Computed values

* RuFeCu4 [#47]: DFT-PBEsol formation energy 0.24 eV/atom
* Cs2Tl2NiPdSe4 [#25]: PET-OMat-S (machine-learned potential) formation energy -0.59 eV/atom
* Cd6SnSiNF [F-43m]: vdW-DF3-opt1 formation energy 0.15 eV/atom
* Sc3CuO [Cmcm]: DFT-r2SCAN formation energy -1.44 eV/atom
* Eu2CuAu3Pb4 [#21]: PET-OMat-S (machine-learned potential) (remark: doubtful: it relaxed to a cell whose proportions differ from the given one's by over 8%) formation energy -0.23 eV/atom
* W2RuCo3 [#166]: RPA@PBEsol (remark: doubtful: it includes the strain energy of another functional's geometry) formation energy 0.16 eV/atom
* InSbSeTe2 [#5]: SevenNet-l3i5 (machine-learned potential) formation energy -0.19 eV/atom
* Sr2HfBiO6 [#14]: DFT-r2SCAN (remark: doubtful: it includes the strain energy of another functional's geometry) formation energy -2.83 eV/atom
* Ca2LaYAl4Si4 [#12]: DFT-HSE06 formation energy -0.51 eV/atom
* HfTiAsSb [P3m1], P3m1 order with 38% unlike pairs: DFT-r2SCAN formation energy -0.85 eV/atom
* TaPt6Pb [Amm2]: DFT-PBEsol formation energy -0.38 eV/atom
* WVRe2Te8 [#44]: rev-vdW-DF2 formation energy 0.02 eV/atom
* FeV2TeS5 [#8]: r2SCAN+rVV10 (remark: doubtful: it includes the strain energy of another functional's geometry) formation energy -0.69 eV/atom
* Rb2TaNbO6 [#44]: r2SCAN+rVV10 (remark: doubtful: it includes the strain energy of another functional's geometry) formation energy -2.80 eV/atom
* Ta2RhTe6 [#12]: rVV10 formation energy -0.26 eV/atom
* Y2NiZn [#11]: MACE-MPA-0 (machine-learned potential) formation energy -0.38 eV/atom
* C12H4N2Se2 [P-1]: r2SCAN+D3(BJ) formation energy 0.27 eV/atom
* CaTl2MoWO8 [#160]: DFT-r2SCAN formation energy -2.18 eV/atom
* CoNb2Si2 [#12]: TM (remark: doubtful: it includes the strain energy of another functional's geometry) formation energy -0.81 eV/atom
* MgMnAu2 [#225]: SevenNet-l3i5 (machine-learned potential) formation energy -0.35 eV/atom
* WSn2Se6 [P-6m2]: r2SCAN+rVV10 formation energy -0.19 eV/atom
* La6BiSe8 [#225]: MS-PBEl formation energy -1.73 eV/atom
* Cu2HgGeS2Te2 [C2]: DFT (LDA) (remark: doubtful: it includes the strain energy of another functional's geometry) formation energy -0.22 eV/atom
* In2CN2O2 [P-3m1]: RPA@r2SCAN (remark: doubtful: it includes the strain energy of another functional's geometry) formation energy -0.77 eV/atom